r²SCAN gives V$_{7}$RhS$_{14}$ in P$\bar{3}$ a shear modulus of 42 GPa and an E of 102 GPa.
r2SCAN+U predicts that Mg$_{4}$CuO$_{5}$ in C2/m has a K$_{0}$ of 168 GPa.
r²SCAN gives NbMn$_{2}$YO$_{6}$ in R3 a K$_{0}$ of 156 GPa.
r2SCAN+rVV10 gives the (101) facet of Al$_{2}$Ag$_{2}$Te$_{3}$Se in C2 an E$_{surf}$ of 0.48 J/m^2.
r²SCAN predicts that Sc2CuSi2 in P4/mbm has a mean energy for a set of vacant lattice sites of 1.92 eV.
r²SCAN predicts that BaRh2Zn2 in I4/mmm has a mass density of 7.91 g cm⁻³, an energy above the convex hull of competing phases of 116 meV per atom, an E$_{coh}$ per atom of 3.48 eV/atom and a DOS at the Fermi level of 0.41 per eV per atom.
an optimally tuned hybrid (PBE-based, with a spin-orbit correction) predicts that K$_{3}$SbS$_{3}$ in P2$_{1}$3 has a computed E$_{g}$,dir − E$_{g}$,fund (OT hybrid functional) of 0.09 eV.
r2SCAN+rVV10 predicts that the (103) surface of KAs in P212121 has an E$_{surf}$ of 0.36 J/m^2.
r2SCAN+rVV10 predicts that InMgY$_{3}$CaSe$_{8}$ in Pmn2$_{1}$ has a total magnetic moment per atom of 0.00 Bohr magnetons per atom.
G0W0@r2SCAN (with r2SCAN's spin-orbit coupling added) predicts that CdKAs in Pnma has a computed direct bandgap E$_{g}$,dir (G0W0 with SOC) of 0.28 eV and a computed minimum direct gap minus fundamental gap from G0W0 with spin-orbit coupling of 0.00 eV.
r²SCAN gives Sn$_{3}$Ag$_{2}$PtNa$_{3}$ in P$\bar{6}$2m (NSP calculation) a formation energy from the elements of -0.28 eV/atom.
HSE06+D3 gives Zn3RuI8 in P63mc a computed minimum direct band gap of 2.48 eV, a mass density of 6.19 g cm⁻³ and an energy above the convex hull of competing phases of 24 meV per atom.
HSE06 predicts that Pd7Se in Fm-3m has a formation energy from the elements of -0.04 eV/atom.
r²SCAN gives PbCoWTa in I4/mmm a formation energy from the elements of 0.02 eV/atom.
r²SCAN predicts that the (11-20) surface of Zn13InAsS13 in R3 has an E$_{surf}$ of 0.69 J/m^2.
r2SCAN+U+rVV10 gives Ni$_{3}$Ca$_{2}$O$_{8}$ in R$\bar{3}$m a shear modulus of 62 GPa and an E of 162 GPa.